Compound, Space group, Case, Method, Result, lab value
Al2MgTe4, I422, -, PET-OMAD-S (machine-learned potential), softest optical mode frequency at q = 0 (negative if unstable) -88.28 1/cm, -
Lu3LaO4F4, Imm2, -, SevenNet-0 (machine-learned potential), softest optical mode frequency at q = 0 (negative if unstable) -54.42 1/cm, -
Cu3S2, R32, at the lattice parameters of Pd3S2, MACE-MPA-0 (machine-learned potential), softest optical mode frequency at q = 0 (negative if unstable) 77.94 1/cm, -
CaY2SnO6, R3, +4.5% biaxial strain in the (10-10) plane, hybrid DFT (HSE06), softest optical mode frequency at q = 0 (negative if unstable) 129.5 1/cm, -
YLa2Sc, I-4m2, -, hybrid DFT (HSE06), softest optical mode frequency at q = 0 (negative if unstable) -41.35 1/cm, -
LaWN3, P21/m, -, DFT (r2SCAN), softest optical mode frequency at q = 0 (negative if unstable) 49.31 1/cm; ε_∞ (isotropic average) 6.666; directionally averaged long-wavelength refractive index 2.582, -
NbHfCSb, P63mc, -, hybrid DFT (HSE06), softest optical mode frequency at q = 0 (negative if unstable) 76.60 1/cm, -
beta-beryllium monoxide, -, (100) in-plane biaxial strain of +1.2%, DFT (r2SCAN), softest optical mode frequency at q = 0 (negative if unstable) 192.5 1/cm; average κ_L at 300 K 171.0 W/mK; lattice thermal conductivity perpendicular to the c axis at 300 K 134.0 W/mK; lattice thermal conductivity parallel to c (300 K) 245.2 W/mK; isotropic average of the lattice thermal conductivity tensor at 300 K in the absence of isotopic disorder 172.5 W/mK, "unstrained BeO (P63mc): thermal conductivity 270 W/(m K) (ceramic, 323 K, 99.5% BeO); unstrained BeO (bromellite, P63mc): thermal conductivity 370 W/(m K) (in the basal plane); unstrained BeO (wurtzite, P63mc): thermal conductivity 250 W/(m K) (ceramic)"